DFT results

Formula & Space group & System & Theory & Remark & Result & observed \\
\hline
tetragonal Pb4GeTe5 (110) & I4, No. 79 & slab thickness = 21.3 Å & rev-vdW-DF2 & doubtful: it includes the strain energy of another functional's geometry & surface energy per unit area 0.39 J m⁻² & - \\
cubic TiCr2 & Fd-3m, No. 227 & - & HSE06 & - & DOS near EF (about ±0.4 eV) 0.392 states/eV per atom & - \\
KSn2I5 & Fmmm & Al substituting for Sn, 1 in 8 & LAK & - & net spin magnetisation per cell 1 Bohr magnetons; largest local magnetic moment (spin contribution) 0.239 Bohr magnetons & - \\
HfTi2Sb & Cmcm & (001) surface, 3.9 Å film & r2SCAN & - & surface energy per unit area 1.82 J m⁻² & - \\
tetragonal BaTiNiAs2 & I-4m2, No. 119 & - & PBEsol & - & atomic volume 20.9 A^3/atom & - \\
tetragonal Sr2TaO4 (100) & I4/mmm, No. 139 & slab thickness = 4.0 Å & PBEsol & - & electron work function 2.43 eV & - \\
Ra2GeO4 & I4/mmm & - & HSE06 & - & calculated minimum direct energy gap 4.146 eV & - \\
monoclinic Ga2Al5PAs6 & Cm, No. 8 & neutral phosphorus on the gallium site (next to 3 As and 1 P), 28-site supercell & r2SCAN & - & calculated max. energy gap near EF 0.495 eV; calculated energy of the lowest unoccupied state relative to the highest occupied state 0.227 eV & - \\
cubic Ni3Si (311) & Pm-3m, No. 221 & slab thickness = 4.2 Å & PBEsol & - & calculated E_gap 0.00 eV & bulk Ni3Si (Pm-3m): band gap = 0 eV (metallic, no gap) \\
BaMoF6 & R-3 & Cr substituting for Mo, 1 in 4 & r2SCAN & doubtful: the run may have ended in a false, metastable or unconverged electronic or spin state & ΔE_sub -1.41 eV & - \\
tetragonal ScZrSi (100) & P4/nmm, No. 129 & slab thickness = 8.0 Å & SOGGA & - & DOS near EF (about ±0.2 eV) 1.027 states/eV per atom & - \\
rhombohedral BaIr (11-20) & R-3m, No. 166 & slab thickness = 4.4 Å & LDA & - & calculated E_gap 0.00 eV & - \\
cubic LiSr2RuO6 & Fm-3m, No. 225 & neutral lithium vacancy, 40-site supercell & PBEsol+DMFT & - & largest persistent d-electron local moment in the paramagnet 0.322 Bohr magnetons; maximum short-time (τ = 0) d-shell moment 1.726 Bohr magnetons & - \\
orthorhombic CsAc2F7 & Cmmm, No. 65 & - & PET-MAD-S 1.6 (machine-learned potential) & - & ΔEf -4.15 eV per atom & - \\
hexagonal BaRh3Ge2 & P6/mmm, No. 191 & - & HSE06 & - & calculated E_gap 0.00 eV & - \\
CsBF4 & Pnma & (001) surface, 11.5 Å film & r²SCAN+D3(BJ)-ATM+SOC & doubtful: it includes the strain energy of another functional's geometry & surface energy per unit area 0.16 J m⁻² & - \\
orthorhombic Ag2ZnF5 & Cmcm, No. 63 & - & HSE06 & - & calculated E_gap 0.00 eV & - \\
Ir2Pd3 & R-3m & (10-11) surface, 4.7 Å film & r2SCAN & - & mean NN distance 2.554 Å; separation of the film's two opposite outermost atomic planes 4.430 Å; closest atom–atom distance 2.486 Å & - \\
Pb3Sn2S5 & Immm & neutral Pb vacancy (site 2 of 2), 30-atom cell & HSE06 & - & calculated max. energy gap near EF 0.687 eV; calculated energy of the lowest unoccupied state relative to the highest occupied state 0.687 eV & - \\
rhombohedral Bi2Se3 & R-3m, No. 166 & vanadium incorporated on the bismuth sublattice, on 1 of 14 sublattice sites & HSE06 & doubtful & calculated max. energy gap near EF 1.080 eV; calculated energy of the lowest unoccupied state relative to the highest occupied state 1.080 eV & undoped Bi2Se3 (tetradymite, R-3m): band gap = 0.27 eV (298 K) \\
tetragonal Ti5Rh3 & P4/mmm, No. 123 & - & PBEsol & - & DOS near EF (about ±0.4 eV) 0.843 states/eV per atom & - \\
InGa4NAs4 & R3m & (11-20) surface, 3.9 Å film & LDA & - & ionisation energy 5.45 eV & - \\
cubic Al4Sb3P & P-43m, No. 215 & - & HSE06 & - & aggregate shear-wave velocity VS 3.057 km/s; elastic Debye temperature θD 337.6 K & - \\
LaGa2Ge2 & P-3m1 & (11-20) surface, 6.6 Å film & PBEsol & - & electron work function 3.71 eV & - \\